layered hexagonal (held flat) GaN with Zn on 8.33% of the cation sites and Ge on 8.33% of the cation sites, stress-free, one quasi-random Ga40Zn4Ge4N48 cell by r2SCAN (remark: not checked against measurements) => energy above the wurtzite phase 461.2 meV per formula unit
α-In2Se3-type monolayer Al2SSe2 (S-Al-Se-Al-Se, bottom to top), relative to the polar form with its fourfold metal at the bottom, polarity-reversed form, own relaxed lattice by r2SCAN (remark: not checked against measurements) => total-energy difference E − E(polar) 55.67 meV per 5-atom cell
(2×1) Si(100) with one fluorine atom chemisorbed on each atom of the surface dimers, etch step (*O)(*Si)(*SiF)SiF + F2(g) → (*O)(*Si)SiF2 + *SiF2 (F2 breaking the Si-Si dimer bond; O inserted in one of its back bonds), in-plane cell area of 1.18 nm² by r2SCAN+rVV10 => minimum of the two new Si-F bond lengths in the product 1.57 Å, product Si-F bond length, longer of two newly formed bonds 1.59 Å
reaction Si2H6* → SiH3SiH2* + H* on Si-terminated tetragonal MoSi2(112) precovered with 1.8 C6H6 per nm², A = 1.65 nm² by harmonic transition-state theory on rev-vdW-DF2 (remark: this method missed its lab check on clean surfaces' barriers; DFT didn't follow the whole path) => log10 of the forward rate coefficient in s⁻¹ at 200 °C 8.3, log10 of the forward rate coefficient in s⁻¹ at 300 °C 8.8, log10 of the forward rate coefficient in s⁻¹ at 400 °C 9.2, common logarithm of the reaction probability per surface collision from the gas phase at 300 °C, layer blocking not included -2.1
HCOO adsorbed on Mo(110) precovered with 1.1 PhMe per nm², A = 1.75 nm² by rev-vdW-DF2 => Bader charge on the adsorbate (net) -1.34 e, adsorption-induced work function shift Δφ -0.05 eV, highest unscaled harmonic adsorbate frequency ω_max 2990 cm^-1
hafnon (hafnium orthosilicate), N_{O}-Y_{Hf} associate, 0 charge state, spin-1, near-Cs symmetry by HSE06 (remark: such values missed their lab check; not corrected for spin contamination) => ZFS parameter D (spin-spin only) 45584 MHz, magnitude of the zero-field splitting parameter E (spin-spin contribution only) 157 MHz
individual Pt atom on the (111) surface of Rh, unreacted with the surface by r2SCAN+rVV10 (remark: this method missed its lab check; the slab's magnetism may be an artefact) => binding energy relative to the free atom (positive = bound) 4.95 eV
Mg diffusion along the coincidence interface of Cu(111) with bcc Ta(110), 14:10 surface unit cells, twist angle 10.2°, in-plane strain in Ta of 3.1% and -2.7% by PBEsol (remark: the same calculation in r2SCAN missed its lab check; an idealized interface) => sum of migration energy along [-101] and any defect formation energy 1.72 eV, sum of migration energy along [1-21] and any defect formation energy 1.72 eV, activation energy difference relative to bulk diffusion, along the easiest direction -0.15 eV, effective boundary activation energy with segregation, Qgb + E_seg, minus the bulk activation energy (lowest-Q direction) -0.32 eV
Ru (P63/mmc), C-P pair (interstitial C and P on Ru's site), 96-site supercell, 3.48 Å apart, sharing 3 host neighbours, C beside 6 Ru by r2SCAN (remark: not checked against measurements; the interaction reaches far, so further shells and periodic images may matter) => binding energy Eb (positive values indicate an attractive interaction) 0.089 eV
interstitial H in amorphous InGaZnO4 of low density (5.24 g/cm³), mean over sites by DD-PBE0 (remark: a learned potential made the glass; not checked against measurements; some of its traps are shallow in r2SCAN, and may ionise in a larger cell) => (+1/-1) CTL below the CBM 0.04 eV, trap depth below EC of the (+1/-1) level, after any downhill migration hop in each charge state 0.04 eV
GaSb (F-43m) with Al on 3.12% of the Ga sites (5.5×10²⁰ cm⁻³), periodic array of neutral dopants, at the undoped r2SCAN+rVV10 lattice, no spin-orbit coupling by TASK on r2SCAN geometries (remark: not checked against measurements) => position of the L conduction-band minimum relative to Ec before doping 0.225 eV, doping-induced change in the conduction valley offset EL − Ec -0.029 eV, CBM-referenced energy of the pristine host's conduction valley at 0.81 of the Γ→X path 0.684 eV, doping-induced shift of the conduction band valley at 0.81 of the way from Γ to X relative to the band edge -0.051 eV
As2Se3 with an amorphous structure, reaction As-Se + NH3 → As-NH2 + H-Se of one molecule with one As-Se bond, single typical site: bond length 2.41 Å, As under attack with 3 Se neighbors, departing Se with 2 As neighbors and a bond angle of 94° by rev-vdW-DF2 on r2SCAN+rVV10 geometries (remark: the same calculation in r2SCAN+rVV10 missed its lab check on reaction energies; a learned potential made the glass) => ΔrE relative to the infinitely separated molecule and glass, negative if exoergic 1.16 eV
ordered Mg0.25Zn0.75Se (P-43m, No. 215), point defect Ta_{i}, chemically ordered alloy by r2SCAN with HSE06 band edges (remark: a lower state may be missing; spin-orbit coupling matters here, and is left out; less sure for a partly filled d or f shell; a charge may not be stable; an unsure finite-size correction; the host's gap may be too narrow) => (+5/+4) CTL above the VBM 0.01 eV, (+5/+4) CTL below the CBM 2.63 eV, (+4/+3) CTL above the VBM 0.05 eV, (+4/+3) CTL below the CBM 2.59 eV
nickel monoaluminide (Pm-3m, No. 221), cadmium diffusion by exchange with a vacancy, replacing nickel, with a nickel-site vacancy as its partner by r2SCAN (remark: not checked against measurements) => Eb(solute–vacancy), with Eb > 0 for attraction 0.12 eV
polar Pca2₁ phase of HfO2 with 3.12 cat.% Sr and 6.25 cat.% Nb, fully relaxed, single Hf29Nb2SrO64 SQS by r2SCAN+rVV10 => volume per cation site 33.30 Å^3, average polar anion displacement relative to the fluorite structure 0.289 Å
fluorinated (111) facet of bixbyite In2O3 carrying 3.4 F per square nanometre, reaction In(OH)2* + F* → In vacancy + InF(OH)2(g) at a top In atom (originally bonded to 3 O and 3 F), cell area 1.78 nm² by HSE06-D3(BJ)//r2SCAN+rVV10 (remark: not checked against measurements) => energy to desorb the etch product 6.38 eV
α-cristobalite SiO2(101) with 4.9 NH2 per nm², etch step (*O)SiF3 + HF(g) + NH3(g) → *OH + NH3(g) + SiF4(g) (HF breaking the last Si-O back bond, with NH3 as the proton's relay; once the site has reacted with 2 HF), 1.63 nm² cell by r2SCAN+rVV10 (remark: not checked against measurements; the surface is metastable, as it has a lower form) => simultaneous adsorption energy of both reactant molecules (below zero when bound) -1.36 eV, ΣE(isolated products) − ΣE(isolated reactants) 0.25 eV, ΔE on going from isolated reactants to isolated products at the preferred site among those tested -0.06 eV, final-state energy relative to the separated reactants (products still adsorbed) -1.00 eV
ZrCl4···CH3CH2OH precursor complex on the gas-phase protolysis pathway to Zr(CH3CH2O)Cl3 + HCl, spin multiplicity 1 by ωB97X-D3(BJ) => r(H–Cl) for the bond made in the reaction 2.66 Å, H–Cl Mayer BO (bond made in the reaction) 0.00
monoclinic hafnium dioxide (P2_1/c, No. 14), point defect Bi_{Hf}, charge state 0, total spin 1/2, approximate point group C1 by DD-PBE0 on HSE06 geometries (remark: this charge is never the stable one) => integrated spin density summed over all Bi sites 0.24 electrons, integrated spin density summed over all Hf sites 0.02 electrons, integrated spin density summed over all O sites 0.74 electrons
polar Pca2₁ phase of HfO2 with 6.25 cat.% Y and 6.25 cat.% Nb, coherent with the (001) plane of the polar phase at -2% biaxial strain, in its own most stable orientation, one SQS supercell (Hf28Y2Nb2O64) by PBEsol (remark: not checked against measurements) => min(apc, bpc, cpc) 4.929 Å, intermediate pseudocubic lattice parameter 5.131 Å, long-axis lattice parameter of the pseudocubic cell 5.254 Å
heavily silicon-doped AlAs (F-43m, 1.4×10²¹ dopant atoms/cm³ on 6.25% of the arsenic sites), non-SOC calculation, ordered array of neutral impurities, host at its undoped r2SCAN lattice constants by r2SCAN (remark: the same calculation in HSE06 missed its lab check) => calculated Δ(EC − EV) of the pristine host with the same density p of jellium-compensated holes 0.049 eV, m*_opt (undoped host + jellium, same hole concentration) 0.583 m₀, unscreened plasmon energy of the undoped host at matched hole density in a homogeneous neutralizing background 1.80 eV
wurtzite gallium(III) nitride (P6_3mc, No. 186), B_{Ga}-Mg_{Ga} associate, charge 0, spin 1/2, about C1 symmetry, nucleus: B with 3 N at 1.48 to 1.55 Å, part of the defect, 2.79 Å from the atom with the most spin by PBEsol on HSE06 geometries => isotropic hyperfine parameter a for ¹¹B 0.40 MHz, ¹¹B anisotropic hyperfine constant b (A∥ = a + 2b) 0.46 MHz, CQ(¹¹B) 3.34 MHz, site spin magnetisation (Voronoi-cell integration) 0.000 electrons
titanium trialuminide (I4/mmm, No. 139), Ar bound to the Ti vacancy, Ar adjacent to 12 Al by r2SCAN => closest Ar-Al contact 2.70 Å, distance from Ar to the nearest ideal Ti lattice site (vacant) 0.64 Å
O diffusion from a deeper to a shallower site at Co/Si-terminated CoSi2(110), least strongly bound atom of the O adlayer (4.9 nm⁻², 4 per cell), from its lowest-energy site within 2.15 Å below the surface to its lowest-energy adsorption site, other adatoms remaining on the surface by rev-vdW-DF2 (remark: not checked against measurements; a whole plane shifted sideways, so it may depend on the slab's size) => overall electronic energy barrier (w/o ZPVE) 0.57 eV, ZPE(TS) − ZPE(IS) -0.03 eV, pre-exponential factor k0 of the rate coefficient at 300 °C 7.3e+12 s⁻¹